According to optB88-vdW//r²SCAN+rVV10, H2O adsorbed on a full inhibitor layer of methanesulfonic acid (bound by MeSO3H + NH2* → CH3SO3* + NH3; 3.4 per nm²) on amorphous Si3N4, surface groups: 4.3 NH2/nm² + 4.3 NH/nm² (1.16 nm² periodic slab model) (remark: r2SCAN+rVV10 missed its lab check on layers' densities and losses; one patch of a glass that a learned potential made; the slab has a lower form) has a non-dissociative adsorption energy (negative if bound) of -0.62 eV.

At the HSE06+rVV10 on r²SCAN+rVV10 geometries level, single Ir atom on free-standing ML 1H-WS2 with a pair of nearest-neighbour vacant S columns (remark: not checked against measurements; leaving the opening costs more) shows a cross-layer diffusion barrier starting at the landing site of 1.20 eV.